Computed values

## Cl at an interstitial site in amorphous InGaZnO4 formed by cooling at 3 K/ps, avg. over sites
r²SCAN results
remark: a learned potential made the glass; not checked against measurements; a lower hop is often missed; one hop doesn't show how mobile it is
lowest single-hop migration barrier of Cl, charge -1: 1.18 eV